{"compound": "orthorhombic Nd₂O₂(CO₃)", "space_group": "Cmcm, No. 63", "method": "r2SCAN", "shear modulus [GPa]": 51, "Young's modulus [GPa]": 135}
{"compound": "tetragonal Ga₄SnSb₂Te", "space_group": "I-42m, No. 121", "system": "(112) slab", "method": "r2SCAN", "remark": "may be polar", "surface energy [J/m²]": 0.62}
{"compound": "cubic NiAg₂₇In₄", "space_group": "Pm-3m, No. 221", "method": "r2SCAN", "bulk modulus [GPa]": 101}
{"compound": "rhombohedral Ac₂CoGe", "space_group": "R3m, No. 160", "method": "r²SCAN+rVV10", "volume [Å³ per atom]": 30.9}
{"compound": "Hg5Cd12GeSe6S12", "space_group": "Cm", "system": "(111) surface", "method": "r²SCAN+rVV10", "surface energy [J/m²]": 0.37}
{"compound": "monoclinic Ti₁₈Al₅Sn₇N₉", "space_group": "Cm, No. 8", "system": "(001) slab", "method": "PBEsol", "surface energy [J/m²]": 0.58}
{"compound": "monoclinic AgSnF₅", "space_group": "C2/c, No. 15", "method": "r2SCAN", "net moment [μB per atom]": 0.00}
{"compound": "orthorhombic Zr₂NbCTe", "space_group": "Cmcm, No. 63", "method": "PBEsol", "volume [Å³ per atom]": 17.6}
{"compound": "orthorhombic ZrS₂", "space_group": "Pnma, No. 62", "method": "r²SCAN+rVV10", "energy of formation [eV per atom]": -1.79, "measured": "ZrS2 (P-3m1): formation enthalpy -135.3 kcal/mol (298 K)"}
{"compound": "triclinic Sr₃Y₈CuF₃₂", "space_group": "P1, No. 1", "method": "r2SCAN", "remark": "the magnetic order is undecided", "net moment [μB per atom]": 0.02}
{"compound": "orthorhombic MgSi₂O₅", "space_group": "Pbam, No. 55", "method": "HSE06", "computed band gap [eV]": 6.79}
{"compound": "tetragonal K₂HgSnS₄", "space_group": "I-42m, No. 121", "system": "silver in an interstitial position (Agᵢ)", "method": "r²SCAN+rVV10", "remark": "may include the filling of a band", "binding energy of one added Ag atom [eV]": -1.56}
{"compound": "monoclinic WMoO₆", "space_group": "P2₁/m, No. 11", "method": "r²SCAN+U", "shear modulus [GPa]": 43, "Young's modulus [GPa]": 101}
{"compound": "tetragonal MgBeS₂", "space_group": "I-42d, No. 122", "method": "r2SCAN", "density [g/cm³]": 2.23, "energy above competing phases [meV/atom]": 63, "cohesive energy [eV/atom]": 4.24}
{"compound": "orthorhombic CaGa₂O₄", "space_group": "Cmcm, No. 63", "method": "r2SCAN", "net moment [μB per atom]": 0.00}
{"compound": "Cs2CaHgF6", "space_group": "Fm-3m", "method": "r²SCAN+rVV10", "net moment [μB per atom]": 0.00}
{"compound": "monoclinic Tl₆W₂TeO₁₈", "space_group": "P2₁, No. 4", "method": "r²SCAN+rVV10", "net moment [μB per atom]": 0.00}
{"compound": "monoclinic Zr₄As₂O₁₃", "space_group": "C2, No. 5", "method": "r2SCAN", "bulk modulus [GPa]": 68}
{"compound": "rhombohedral Ca₃(PO₄)₂", "space_group": "R-3m, No. 166", "method": "an optimally tuned hybrid", "computed band gap [eV]": 9.13}
{"compound": "orthorhombic NaLiO", "space_group": "Pnma, No. 62", "method": "EOM-CCSD", "mean energy of the F centre's absorption band by EOM-CCSD [eV]": 4.61, "photon energy of the lowest part of the F centre's band by EOM-CCSD [eV]": 4.31, "splitting of the F centre's band by EOM-CCSD [eV]": 0.51}
{"compound": "orthorhombic Na₃Zn₄InF₁₂", "space_group": "Pmc2₁, No. 26", "method": "r²SCAN+rVV10", "shear modulus [GPa]": 31, "Young's modulus [GPa]": 82}
{"compound": "hexagonal MgZrAs₂", "space_group": "P6₃mc, No. 186", "system": "compare: mixture", "method": "PBEsol", "volume in PBEsol [Å³ per atom]": 20.33, "formation energy in PBEsol [eV per atom]": -0.850}
{"compound": "tetragonal Ba₃SiO₅", "space_group": "I4/mcm, No. 140", "method": "r2SCAN", "shear modulus [GPa]": 40, "Young's modulus [GPa]": 103}
{"compound": "tetragonal Co₇Al₄Te₂", "space_group": "P4mm, No. 99", "method": "r2SCAN", "volume [Å³ per atom]": 13.9}